First-principles data

At the PBEsol level, rhombohedral HInS$_{2}$ (space group R3m, No. 160) shows a static dielectric constant of 11.7.

According to PBEsol, MgSnP2 (space group I-42d) (+3.6% uniaxial strain along [110]) (remark: doubtful) has a static dielectric constant of 12.3.

According to r²SCAN+D3(BJ), rhombohedral WZnMgCaO$_{6}$ (space group R3, No. 146) has a static dielectric constant of 20.6.

At the PBEsol level, orthorhombic AlKSeTe (space group I2$_{1}$2$_{1}$2$_{1}$, No. 24) (uniaxially strained by +1.2% along [010]) shows a static dielectric constant of 10.0.

According to r²SCAN, cubic Y$_{2}$BaO$_{4}$ (space group Fd$\bar{3}$m, No. 227) has a static dielectric constant of 14.8.

At the r²SCAN+D3(BJ) level, NaLiZrF6 (space group P312) shows a static dielectric constant of 8.0.

At the PBEsol level, rhombohedral SnPb$_{3}$O$_{6}$ (space group R$\bar{3}$, No. 148) shows a static dielectric constant of 48.0.

At the PBEsol level, Rb2PN5 (space group Fmmm) shows a static dielectric constant of 7.4.

According to PBEsol, rhombohedral ZrBi$_{2}$CaO$_{6}$ (space group R3, No. 146) (at a pressure of 6 GPa) has a static dielectric constant of 32.6.

According to PBEsol, orthorhombic BaSeBr (space group Immm, No. 71) (uniaxially strained by -3% along [010]) has a static dielectric constant of 7.5.

According to r²SCAN+D3(BJ)-ATM, rhombohedral Ba$_{4}$N$_{2}$HCl (space group R$\bar{3}$m, No. 166) (constrained to the Sr$_{4}$N$_{2}$HCl lattice) (remark: doubtful) has a static dielectric constant of 42.6.

At the r²SCAN level, Ca4SbCl5 (space group Immm) shows a static dielectric constant of 9.7.

According to PBEsol, hexagonal Ba$_{3}$NAs (space group P6$_{3}$/mmc, No. 194) (remark: doubtful) has a static dielectric constant of 57.8.

At the PBEsol level, rhombohedral TlLaSeTe (space group R3m, No. 160) shows a static dielectric constant of 20.3.

According to PBEsol, cubic MgTe (space group F$\bar{4}$3m, No. 216) (+2.4% (001) biaxial strain) has a static dielectric constant of 8.1. Experimentally, unstrained MgTe (β, wurtzite, P63mc) has a static permittivity of 6.1.

At the r²SCAN level, rhombohedral GaN (space group R3m, No. 160) (+0.8% (0001) biaxial strain) shows a static dielectric constant of 10.1. In experiments on unstrained GaN (P63mc), the static permittivity is 8.9 (300 K).

According to r²SCAN, monoclinic InAlSc$_{2}$O$_{6}$ (space group P2$_{1}$/c, No. 14) has a static dielectric constant of 28.0.

According to r²SCAN, monoclinic SnCaKRbO$_{4}$ (space group P2/m, No. 10) (-1.5% (001) biaxial strain) has a static dielectric constant of 10.0.

At the r²SCAN+D4 level, orthorhombic ordered Al$_{0.8}$Ga$_{0.2}$N (space group Immm, No. 71) shows a static dielectric constant of 20.9.

According to r²SCAN, monoclinic Mg$_{3}$CaSe$_{4}$ (space group Cm, No. 8) (uniaxially strained by -3.6% along [010]) has a static dielectric constant of 6.8.

According to PBEsol, tetragonal AcSeBr (space group P4/nmm, No. 129) has a static dielectric constant of 13.1.

At the PBEsol level, SrPb3S4 (space group R-3m) (+0.5% uniaxial strain along [1-100]) (remark: doubtful) shows a static dielectric constant of 61.6.

According to PBEsol, monoclinic LaSr$_{2}$NaSe$_{4}$ (space group P2/m, No. 10) has a static dielectric constant of 13.9.

According to r²SCAN, tetragonal NbNaCs$_{2}$Se$_{4}$ (space group I$\bar{4}$2m, No. 121) has a static dielectric constant of 7.7.